DFT results

| Crystal | Space group | Theory | Largest normal-mode wavenumber at the simulation cell's Brillouin-zone center [1/cm] |
|---|---|---|---|
| HfNb2O8Sr | Cm, No. 8 | SevenNet-0+D3(BJ) (machine-learned potential) | 882.7 |
| zinc-blende SiGe | F-43m | DFT (PBEsol) | 406.6 |
| sphalerite-type CdSe | - | WC | 194.6 |
| Hf2O8TiZr | I-42m, No. 121 | DFT (PBE) | 722.5 |